Computed values

Formula, Space group, System, Functional, Remark, Result
calcium magnesium copper oxide CaMgCu4O6, Pmm2, -, r2SCAN meta-GGA, -, DOS near E_F (about ±0.4 eV) 0.318 states/eV per atom
intermetallic Mo3Ir, P3m1, -, DFT (PBEsol), -, DOS near E_F (about ±0.4 eV) 1.024 states/eV per atom
MgV2O5, Cmcm, -, DFT (PBEsol), -, DOS near E_F (about ±0.4 eV) 0.491 states/eV per atom; spin polarization ratio near the Fermi energy 92.69 %; max. atomic spin moment m_s 1.020 μ_B
BaCrF6, R-3m, no spin, SOGGA, -, DOS near E_F (about ±0.4 eV) 1.035 states/eV per atom
hafnium rhodium phosphide HfRhP, Pnma, -, r2SCAN meta-GGA, -, DOS near E_F (about ±0.4 eV) 0.190 states/eV per atom
Hf2Zr2C2SeS, P-6m2, ordered P-6m2 structure with 32% unlike-atom pairs, r²SCAN-L, -, DOS near E_F (about ±0.4 eV) 0.222 states/eV per atom
Mg2Hf2SbAs, Cmcm, +0.5% (001) biaxial strain, DFT (PBEsol), -, DOS near E_F (about ±0.4 eV) 0.418 states/eV per atom; strain-induced change in total energy 0.643 meV per atom; half-trace of the in-plane stress tensor (compression negative) 0.993 GPa
orthorhombic dichromium boride, -, "uniaxial strain ∥ [100]: +4.5%, transverse dimensions constant", DFT (PBEsol), "doubtful: the average over energy may be far from the value at the Fermi level itself, and can even change the other way", DOS near E_F (about ±0.4 eV) 0.845 states/eV per atom
Y3MnAl3SiGe, P-6, spins ferromagnetic, r2SCAN meta-GGA, -, DOS near E_F (about ±0.4 eV) 0.428 states/eV per atom; spin polarization ratio near the Fermi energy -24.70 %; max. atomic spin moment m_s 2.740 μ_B
tantalum molybdenum sulfide Ta4MoS10, R3m, -, rVV10, -, DOS near E_F (about ±0.4 eV) 0.532 states/eV per atom
intermetallic Mn5Cu, Cmmm, -, r2SCAN meta-GGA, -, DOS near E_F (about ±0.4 eV) 0.709 states/eV per atom; VRH shear modulus G 50.17 GPa; polycrystalline Young's modulus (Hill) 124.8 GPa; max. atomic spin moment m_s 3.955 μ_B; isotropic Poisson ratio (VRH) 0.244; v_L (polycrystal) 4.713 km/s
lanthanum copper oxide La2Cu2O5, P42/m, -, DFT (PBEsol), -, DOS near E_F (about ±0.4 eV) 0.376 states/eV per atom
hafnium titanium chromium nitride HfTi2Cr2N5, R-3m, -, DFT (PBEsol), not the ground state, DOS near E_F (about ±0.4 eV) 0.378 states/eV per atom; spin polarization ratio near the Fermi energy -8.34 %; max. atomic spin moment m_s 1.870 μ_B
PbCd2Te3, C2/c, -, r²SCAN-L, -, DOS near E_F (about ±0.4 eV) 0.162 states/eV per atom
NbP6O12, R-3, +2.4% (0001) biaxial strain, rev-vdW-DF2, -, DOS near E_F (about ±0.4 eV) 0.286 states/eV per atom; strain-induced change in total energy 1.083 meV per atom; half-trace of the in-plane stress tensor (compression negative) 0.779 GPa
Ag2NiGeSe4, I-4, magnetic moments reversed on every other (001) plane, DFT-LDA, -, DOS near E_F (about ±0.4 eV) 0.627 states/eV per atom; max. atomic spin moment m_s 0.000 μ_B